Within LAK, H substituting for O (3-fold site) in M-type LuTaO4 [C2/c] (12.5% H) is found to have a calculated width of the largest electronic gap close to E_F of 3.378 eV and a calculated energy of the lowest unoccupied state relative to the highest occupied state of 1.120 eV.
Cu substituting for Mg in MgIn2GeN4 [I-42m] (1 in 5) was studied in DD-r2SCANH, where its calculated width of the largest electronic gap close to E_F equals 2.118 eV, its calculated energy of the lowest unoccupied state relative to the highest occupied state equals 2.118 eV, its net spin magnetic moment per cell equals 1 μB and its highest spin moment of any atom equals 0.654 μB.
Within HSE06, Ag substituting for Cu in tetragonal CZTS [I-42m, #121] (1 in 10) is found to have a calculated width of the largest electronic gap close to E_F of 1.179 eV and a calculated energy of the lowest unoccupied state relative to the highest occupied state of 1.179 eV.
S substituting for Ge in zinc-blende Si0.5Ge0.5 [F-43m, #216] (1 in 27) was studied in HSE06, where its calculated width of the largest electronic gap close to E_F equals 0.276 eV. Measurements on Si0.5Ge0.5 (alloy, amorphous) find an optical gap of 1.45 eV (film, hydrogenated a-Si,Ge:H, about 50 at.% Ge, glow discharge, Tauc plot).
Within HSE06, Ga3B2P5 [R3m] is found to have a calculated width of the largest electronic gap close to E_F of 1.371 eV and a calculated energy of the lowest unoccupied state relative to the highest occupied state of 1.371 eV.
A neutral Hf interstitial in BaHfS3 [Cmcm] (30-atom cell) was studied in HSEsol+SOC, where its calculated width of the largest electronic gap close to E_F equals 1.086 eV and its calculated energy of the lowest unoccupied state relative to the highest occupied state equals 0.050 eV.
Ca2AgO6I [R3] was studied in LDA, where its calculated width of the largest electronic gap close to E_F equals 1.565 eV and its calculated energy of the lowest unoccupied state relative to the highest occupied state equals 1.195 eV.
As substituting for S (site 3 of 3) in hexagonal La3AgSnS7 [P6_3, #173] (1 in 28) was studied in DD-PBE0, where its calculated width of the largest electronic gap close to E_F equals 1.430 eV, its calculated energy of the lowest unoccupied state relative to the highest occupied state equals 1.057 eV, its net spin magnetic moment per cell equals 1 μB and its highest spin moment of any atom equals 0.359 μB.
Within DD-RSH-CAM, Cl substituting for F in trigonal LiSrCuF6 [P312, #149] (1 in 18) (remark: doubtful) is found to have a calculated width of the largest electronic gap close to E_F of 6.170 eV.
Within HSE06, a neutral In-on-Al antisite defect (site 3 of 3) in monoclinic ordered In0.4Al0.6As [Cm, #8] (30-atom cell) is found to have a calculated width of the largest electronic gap close to E_F of 1.772 eV and a calculated energy of the lowest unoccupied state relative to the highest occupied state of 1.772 eV.
Within HSE06, monoclinic SnSi2Ge3 [Cc, #9] is found to have a calculated width of the largest electronic gap close to E_F of 0.917 eV and a calculated energy of the lowest unoccupied state relative to the highest occupied state of 0.917 eV.
O substituting for N (site 2 of 8) in rhombohedral ordered Sc0.5In0.5N [R3m, #160] (1 in 24) was studied in HSE06 (remark: doubtful: the k-mesh, or the interpolation on it, may be too coarse), where its calculated width of the largest electronic gap close to E_F equals 1.695 eV.